Computed values

Br₆Cd₂H₆SSe in P1; rev-vdW-DF2 (remark: doubtful); hole effective mass (harmonic mean over directions) 1.004 m₀
aluminum yttrium bismuth oxide Al₂YBiO₆ in Cm; PBEsol; hole effective mass (harmonic mean over directions) 1.465 m₀
potassium thallium indium chloride K₄TlInCl₆ in C2/m; r2SCAN (remark: doubtful); hole effective mass (harmonic mean over directions) 1.185 m₀
rubidium lithium tin fluoride RbLiSnF₆ in P312; PBEsol (remark: doubtful); hole effective mass (harmonic mean over directions) 8.429 m₀